With MACE-MPA-0 (machine-learned potential), we obtain for indium gallium aluminum arsenide (In₂Ga₂AlAs₅) in R3m (R3m order with 14% unlike pairs) a relative energy taking the R3m atomic ordering with 43% unlike-species pairs as zero of 0.270 meV atom⁻¹.